Compound & System & Theory & Remark & Result \\
\hline
elementary step CHCHCCHCHCHCCH* + * → CHCCHCHCHCCH* + CH* on Rh(100) & - & harmonic transition-state theory on RPBE//rev-vdW-DF2 & - & log10(k$_1$/s⁻¹), forward step, T = 200 °C 1.5; log10(k$_1$/s⁻¹), forward step, T = 300 °C 3.6; log10(k$_1$/s⁻¹), forward step, T = 400 °C 5.1; common logarithm of the rate constant of the back reaction in s⁻¹ per site, at 300 °C and unit coverages -2.1 \\
decomposition of chemisorbed or physisorbed CH$_3$CHCH$_3$ to surface-bound CH$_3$CHCH$_2$ and H on Si/Ti-terminated Ti$_5$Si$_3$(0001) & - & harmonic transition-state theory on r²SCAN+rVV10//rev-vdW-DF2 & the same calculation in rev-vdW-DF2 missed its lab check on barriers; run without spin, with rev-vdW-DF2's change with spin added; the program warned about an electronic state; the barrier may be too low, as DFT didn't follow the whole path & log10(k$_1$/s⁻¹), forward step, T = 200 °C 5.0; log10(k$_1$/s⁻¹), forward step, T = 300 °C 6.4; log10(k$_1$/s⁻¹), forward step, T = 400 °C 7.3; common logarithm of the rate constant of the back reaction in s⁻¹ per site, at 300 °C and unit coverages -2.3 \\
the reaction CH3CH2I* → C2H5* + I* on Ir(111) precovered with 11.6 F per nm² & 1.03 nm² cell & harmonic transition-state theory on optB88-vdW//rev-vdW-DF2 & the same calculation in rev-vdW-DF2 missed its lab check on clean surfaces' barriers & log10(k$_1$/s⁻¹), forward step, T = 200 °C 9.3; log10(k$_1$/s⁻¹), forward step, T = 300 °C 10.0; log10(k$_1$/s⁻¹), forward step, T = 400 °C 10.5; common logarithm of the rate constant of the back reaction in s⁻¹ per site, at 300 °C and unit coverages 1.3 \\
bond scission Rh(CH$_2$CHCH$_2$)(CO)* → Rh(CH$_2$CHCH$_2$)* + CO* on Si-terminated MnP-structure RhSi(011) (b < a < c) bearing 15.2 Si per nm² & cell cross-section 1.58 nm^2 & harmonic transition-state theory on rev-vdW-DF2 & this method missed its lab check on clean surfaces' barriers; the surface itself rearranges & log10(k$_1$/s⁻¹), forward step, T = 200 °C 9.3; log10(k$_1$/s⁻¹), forward step, T = 300 °C 10.1; log10(k$_1$/s⁻¹), forward step, T = 400 °C 10.6; common logarithm of the rate constant of the back reaction in s⁻¹ per site, at 300 °C and unit coverages 9.8 \\
the reaction RuCp2* + O* → Ru(cyclo[CCHCHCHCH])(Cp)* + OH* on Ru(10-15) precovered with 8.9 O per nm² & 1.69 nm² cell & harmonic transition-state theory on optB88-vdW//rev-vdW-DF2 & the same calculation in rev-vdW-DF2 missed its lab check on clean surfaces' barriers; the layer rearranges into a higher form than its reference, and a lower one may exist; an adsorbate's ring lies on the surface, and has nearly left its metal; the layer rearranges into a lower form than its reference; the layer has a lower arrangement that the search missed; the barrier may be far too high, as the path may not begin at the reactant's lowest pose; the search may have missed a lower arrangement of the layer; may be too fast, as any rise to the separated fragments isn't counted & log10 of the forward reaction rate per site in s⁻¹ at unit coverages and 200 °C -3.1; log10 of the forward reaction rate per site in s⁻¹ at unit coverages and 300 °C -0.3; log10 of the forward reaction rate per site in s⁻¹ at unit coverages and 400 °C 1.6 \\
reaction Co(iPr-dad)2* → Co(iPr-dad)* + iPr-dad* on Co/Si-terminated CoSi2(110) & iPr-dad: 1,4-diisopropyl-1,4-diazabutadiene & harmonic transition-state theory on rev-vdW-DF2 & this method missed its lab check on barriers & log10(k$_1$/s⁻¹), forward step, T = 200 °C 5.1; log10(k$_1$/s⁻¹), forward step, T = 300 °C 6.2; log10(k$_1$/s⁻¹), forward step, T = 400 °C 6.9; common logarithm of the rate constant of the back reaction in s⁻¹ per site, at 300 °C and unit coverages -27.6; log10 of the reactive sticking coefficient at 300 °C -0.7 \\
the reaction MoO2F2* → MoOF2* + O* on Mo(110) precovered with 3.6 C2H5 per nm² & 1.12 nm² cell & harmonic transition-state theory on RPBE//rev-vdW-DF2 & the layer rearranges into a higher form than its reference, and a lower one may exist; may be too fast, as any rise to the separated fragments isn't counted & log10(k$_1$/s⁻¹), forward step, T = 200 °C 10.9; log10(k$_1$/s⁻¹), forward step, T = 300 °C 11.2; log10(k$_1$/s⁻¹), forward step, T = 400 °C 11.5; log10 of the reactive sticking coefficient at 300 °C, neglecting site blocking by the layer 0.0 \\
HfSi(210) surface reaction SiHBr$_2$* → SiBr$_2$* + H* (Si-terminated slab, cell edges b < c < a) & - & harmonic transition-state theory on r²SCAN+rVV10//rev-vdW-DF2 & the same calculation in rev-vdW-DF2 missed its lab check on barriers & log10(k$_1$/s⁻¹), forward step, T = 200 °C 4.7; log10(k$_1$/s⁻¹), forward step, T = 300 °C 6.2; log10(k$_1$/s⁻¹), forward step, T = 400 °C 7.3; common logarithm of the rate constant of the back reaction in s⁻¹ per site, at 300 °C and unit coverages 7.7 \\
AlH* + * → Al* + H* on Ni(111), with * a surface site & - & harmonic transition-state theory on rev-vdW-DF2 & this method missed its lab check on barriers; the saddle is mainly another motion than the bond's breaking & log10(k$_1$/s⁻¹), forward step, T = 200 °C 5.4; log10(k$_1$/s⁻¹), forward step, T = 300 °C 6.7; log10(k$_1$/s⁻¹), forward step, T = 400 °C 7.6; common logarithm of the rate constant of the back reaction in s⁻¹ per site, at 300 °C and unit coverages 5.9 \\
HCN* → CH* + N* on Cl-precovered, Si-terminated NbSi$_2$(10-12) (3.9 Cl/nm²) & cell cross-section 1.53 nm^2 & harmonic transition-state theory on RPBE//rev-vdW-DF2 & the barrier may be far too high, as the path may not begin at the reactant's lowest pose & log10(k$_1$/s⁻¹), forward step, T = 200 °C 2.0; log10(k$_1$/s⁻¹), forward step, T = 300 °C 4.0; log10(k$_1$/s⁻¹), forward step, T = 400 °C 5.4; common logarithm of the rate constant of the back reaction in s⁻¹ per site, at 300 °C and unit coverages -4.1 \\
adsorbed H$_2$ reacting with adsorbed F to give adsorbed HF plus adsorbed H on the Al/Rh-terminated (110) surface of RhAl precovered with 9.9 F per nm² & cell cross-section 1.01 nm^2 & harmonic transition-state theory on rev-vdW-DF2 & this method missed its lab check on clean surfaces' barriers; the surface itself rearranges; it may split as it lands; the layer rearranges into a lower form than its reference; the layer has a lower arrangement that the search missed; the barrier may be too high, as the path starts above the reactants' lowest state; the search may have missed a lower arrangement of the layer; may include a further rebuilding of the surface; only an estimate, as no saddle converged & log10 of the forward reaction rate per site in s⁻¹ at unit coverages and 200 °C -0.1; log10 of the forward reaction rate per site in s⁻¹ at unit coverages and 300 °C 2.1; log10 of the forward reaction rate per site in s⁻¹ at unit coverages and 400 °C 3.7 \\
surface Al(CH$_3$)$_2$Cl splitting into Al(CH$_3$)Cl and CH$_3$, all adsorbed, on Al/Ni-terminated NiAl(110) precovered with 3.7 C5H5 (Cp) per nm² & cell cross-section 1.64 nm^2 & harmonic transition-state theory on RPBE//rev-vdW-DF2 & may be too fast, as any rise to the separated fragments isn't counted & log10(k$_1$/s⁻¹), forward step, T = 200 °C -6.5; log10(k$_1$/s⁻¹), forward step, T = 300 °C -3.5; log10(k$_1$/s⁻¹), forward step, T = 400 °C -1.4; log10 of the reactive sticking coefficient at 300 °C, neglecting site blocking by the layer -22.1 \\
decomposition of surface-bound CH$_3$CH$_2$CH$_3$ to surface-bound CH$_3$CH$_2$CH$_2$ and hydrogen adatom on Pt(111) & - & harmonic transition-state theory on optB88-vdW//rev-vdW-DF2 & the same calculation in rev-vdW-DF2 missed its lab check on barriers & log10(k$_1$/s⁻¹), forward step, T = 200 °C 5.2; log10(k$_1$/s⁻¹), forward step, T = 300 °C 6.4; log10(k$_1$/s⁻¹), forward step, T = 400 °C 7.3; common logarithm of the rate constant of the back reaction in s⁻¹ per site, at 300 °C and unit coverages 6.2; log10 of the reactive sticking coefficient at 300 °C -4.5 \\
reaction TiCpCl3* → TiCl3* + (Cp)* on Si/Ti-terminated C54-TiSi2(131) (axes a < b < c) & - & harmonic transition-state theory on rev-vdW-DF2 & this method missed its lab check on barriers; it probably has a faster way to split; DFT didn't follow the whole path & log10(k$_1$/s⁻¹), forward step, T = 200 °C 1.9; log10(k$_1$/s⁻¹), forward step, T = 300 °C 3.9; log10(k$_1$/s⁻¹), forward step, T = 400 °C 5.3; common logarithm of the rate constant of the back reaction in s⁻¹ per site, at 300 °C and unit coverages -10.3; log10 of the reactive sticking coefficient at 300 °C 0.0 \\
reaction Ni(dmap)2* → Ni(CH3N(CH3)CHCH(CH3)O)(dmap)* + H* on Ni/Si-terminated NiSi(111) precovered with 5.2 Cl per nm² & 1.54 nm² cell, dmap: 1-dimethylamino-2-propoxide & harmonic transition-state theory on RPBE//rev-vdW-DF2 & the layer rearranges into a higher form than its reference, and a lower one may exist; the search may have missed a lower arrangement of the layer; may be too fast, as any rise to the separated fragments isn't counted; the reactant is unbound in this method, so this means little & log10(k$_1$/s⁻¹), forward step, T = 200 °C -0.3; log10(k$_1$/s⁻¹), forward step, T = 300 °C 2.0; log10(k$_1$/s⁻¹), forward step, T = 400 °C 3.7 \\
reaction CuCl* + Si(CH3)3* → Cu* + SiCl(CH3)3* on Cu(111) & - & harmonic transition-state theory on optB88-vdW//rev-vdW-DF2 & the same calculation in rev-vdW-DF2 missed its lab check on barriers; the path's real top is probably higher; only an estimate, as no saddle converged & log10 of the forward reaction rate per site in s⁻¹ at unit coverages and 200 °C -5.8; log10 of the forward reaction rate per site in s⁻¹ at unit coverages and 300 °C -2.7; log10 of the forward reaction rate per site in s⁻¹ at unit coverages and 400 °C -0.6; common logarithm of the rate constant of the back reaction in s⁻¹ per site, at 300 °C and unit coverages -2.0 \\
Ni(CH$_2$CHCH$_2$)$_2$(ads) → Ni(CH$_2$CHCH$_2$)(CH$_2$CCH$_2$)(ads) + H(ads) on Ni-terminated δ-Ni$_2$Si(100) (axes b < a < c), Cl-precovered at 5.7 nm⁻² & cell cross-section 1.05 nm^2 & harmonic transition-state theory on RPBE//rev-vdW-DF2 & the layer rearranges into a higher form than its reference, and a lower one may exist; DFT didn't follow the whole path; may be too fast, as any rise to the separated fragments isn't counted; the reactant is unbound in this method, so this means little & log10(k$_1$/s⁻¹), forward step, T = 200 °C 1.6; log10(k$_1$/s⁻¹), forward step, T = 300 °C 3.6; log10(k$_1$/s⁻¹), forward step, T = 400 °C 5.1 \\
reaction Al(C2H5)2(Cp)* → Al(C2H5)2* + (Cp)* on Al-terminated RuAl(100) & - & harmonic transition-state theory on optB88-vdW//rev-vdW-DF2 & the same calculation in rev-vdW-DF2 missed its lab check on barriers; an adsorbate's ring lies on the surface, and has nearly left its metal & log10(k$_1$/s⁻¹), forward step, T = 200 °C 8.3; log10(k$_1$/s⁻¹), forward step, T = 300 °C 9.2; log10(k$_1$/s⁻¹), forward step, T = 400 °C 9.9 \\
SiH$_3$N(CH$_3$)$_2$* → N(CH$_3$)$_2$* + SiH$_3$* on tetragonal MoSi$_2$(112) (Si-terminated) with 6.5 Br/nm² preadsorbed & cell cross-section 1.24 nm^2 & harmonic transition-state theory on optB88-vdW//rev-vdW-DF2 & the same calculation in rev-vdW-DF2 missed its lab check on clean surfaces' barriers; the surface itself rearranges; the layer rearranges into a higher form than its reference, and a lower one may exist; the layer has a lower arrangement that the search missed; the barrier may be too high, as the path starts above the reactants' lowest state; may be too fast, as any rise to the separated fragments isn't counted & log10(k$_1$/s⁻¹), forward step, T = 200 °C -6.0; log10(k$_1$/s⁻¹), forward step, T = 300 °C -2.8; log10(k$_1$/s⁻¹), forward step, T = 400 °C -0.5 \\
reaction Al(N(CH3)2)(MeCp)* → Al(MeCp)* + N(CH3)2* on Al-terminated D023-ZrAl3(110) & - & harmonic transition-state theory on r²SCAN+rVV10//rev-vdW-DF2 & the same calculation in rev-vdW-DF2 missed its lab check on barriers & log10(k$_1$/s⁻¹), forward step, T = 200 °C 4.4; log10(k$_1$/s⁻¹), forward step, T = 300 °C 6.0; log10(k$_1$/s⁻¹), forward step, T = 400 °C 7.1; common logarithm of the rate constant of the back reaction in s⁻¹ per site, at 300 °C and unit coverages 4.3 \\
bond scission in Si$_3$H$_8$* yielding SiH$_3$SiH$_2$SiH$_2$* + H* on Si-terminated TaSi$_2$(10-12) after adsorption of an additional 11.8 Si atoms nm⁻² & cell cross-section 1.53 nm^2 & harmonic transition-state theory on rev-vdW-DF2 & this method missed its lab check on clean surfaces' barriers & log10(k$_1$/s⁻¹), forward step, T = 200 °C 7.2; log10(k$_1$/s⁻¹), forward step, T = 300 °C 8.0; log10(k$_1$/s⁻¹), forward step, T = 400 °C 8.6; common logarithm of the rate constant of the back reaction in s⁻¹ per site, at 300 °C and unit coverages -1.2; log10 of the reactive sticking coefficient at 300 °C -3.2 \\
the reaction Al(N(CH3)2)2(Cp)* → Al(N(CH3)2)2* + (Cp)* on Al/Cu-terminated θ-CuAl2(101) & - & harmonic transition-state theory on optB88-vdW//rev-vdW-DF2 & the same calculation in rev-vdW-DF2 missed its lab check on barriers; the surface itself rearranges; the saddle has no imaginary mode on a rigid slab & log10(k$_1$/s⁻¹), forward step, T = 200 °C 9.6; log10(k$_1$/s⁻¹), forward step, T = 300 °C 10.2; log10(k$_1$/s⁻¹), forward step, T = 400 °C 10.7 \\
Cu(CH$_3$NC(CH$_3$)NCH$_2$)(ads) → Cu(ads) + CH$_3$NC(CH$_3$)NCH$_2$(ads) on η2-CuAl(001) (mixed Al/Cu termination, cell axes ordered b < c < a) & - & harmonic transition-state theory on RPBE//rev-vdW-DF2 & - & log10(k$_1$/s⁻¹), forward step, T = 200 °C 7.6; log10(k$_1$/s⁻¹), forward step, T = 300 °C 8.5; log10(k$_1$/s⁻¹), forward step, T = 400 °C 9.2; common logarithm of the rate constant of the back reaction in s⁻¹ per site, at 300 °C and unit coverages 5.2 \\
elementary step Al(CH$_3$)$_2$* + * → Al(CH$_3$)* + CH$_3$* on Co(0001) & - & harmonic transition-state theory on RPBE//rev-vdW-DF2 & - & log10(k$_1$/s⁻¹), forward step, T = 200 °C 11.1; log10(k$_1$/s⁻¹), forward step, T = 300 °C 11.3; log10(k$_1$/s⁻¹), forward step, T = 400 °C 11.5; common logarithm of the rate constant of the back reaction in s⁻¹ per site, at 300 °C and unit coverages 8.2 \\